{"formula": "hydroxylated wz-ZnO(0001) (5.6 μ-OH nm⁻²)", "case": "C atom (in C2H5OZn; bonded to 2 H, O and C) of the adsorbed product of the step O-ZnEt* + H2O2 → O-Zn(OEt)* + H2O (earlier: ZnEt2 binds at O-H and loses Et as C2H6), adsorbed at a surface density of 0.92 × 10¹⁴ per cm²", "xc": "r2SCAN on r2SCAN+rVV10 geometries", "remark": "the slab has an unscreened polarization field; the product may have lower forms", "net Bader charge of the carbon atom in the ground state [e]": 0.56, "Bader atomic charge q(C) in the core-hole final state, hole charge counted [e]": -0.57, "adsorbate Bader electron gain in the core-hole state (overstates charge transfer)": 0.19}
{"formula": "pristine α-Al2O3(1-102)", "case": "C atom (in C2H3O2; bonded to 2 O and C) of reacted acetic acid (split into C2H3O2 (on Al) and H (on O)), adsorbed at a surface density of 0.82 × 10¹⁴ per cm²", "xc": "r2SCAN on r2SCAN+rVV10 geometries", "remark": "other products may be lower", "net Bader charge of the carbon atom in the ground state [e]": 1.67}